Compound, Space group, Case, Method, Remark, Result
BN, F-43m, "vacancy of N, net spin 1 μB at charge 0 and 0 μB at charge -1", r2SCAN meta-GGA, -, mass-weighted displacement ΔQ between the charge states (0/-1) 1.68 amu^½ Å; largest displacement of an atom between the charge states (0/-1) 0.23 Å
"H interstitial (H_i) near the interface, o-HfO2(100) on a-SiO2", -, "within amorphous SiO2, 0.7 Å off interface 1, attached to 1 O in charge state q = +1, to 1 Si in charge state q = -1", HSE06 hybrid DFT, one site in one model; one charge is only metastable; this method missed its lab check; includes rebonding, mass-weighted displacement ΔQ between the charge states (+1/0) 7.7 amu^½ Å
alpha-aluminium oxide, -, "(N_O–V_O) defect complex, total magnetization (μB): 1 for q = +2, 0 for q = +1, metastable minimum for q = +2", HSE06 hybrid DFT, -, mass-weighted displacement ΔQ between the charge states (+2/+1) 1.61 amu^½ Å; largest displacement of an atom between the charge states (+2/+1) 0.14 Å
wurtzite gallium(III) nitride, -, "(Cd_Ga–Zn_Ga) defect complex, total magnetization (μB): 1 for q = -1, 0 for q = -2, metastable minimum for q = -2", r2SCAN meta-GGA, the pair isn't bound at some charges, mass-weighted displacement ΔQ between the charge states (-1/-2) 0.94 amu^½ Å; largest displacement of an atom between the charge states (-1/-2) 0.05 Å